Calculated properties

crystal; space group; method; elastic constant C44 [GPa]; Poisson's ratio from the Hill-averaged bulk and shear moduli; polycrystalline longitudinal sound velocity [km s⁻¹]; polycrystalline transverse sound velocity [km s⁻¹]; Debye temperature derived from elastic moduli [K]
BaRu2AsP; No. 107; PET-OMAD-S (machine-learned potential); 37.62; 0.267; 4.443; 2.505; 305.6
NbPt3; Pm-3m; PBEsol+D3(BJ); 114.3; 0.349; 4.835; 2.326; 315.8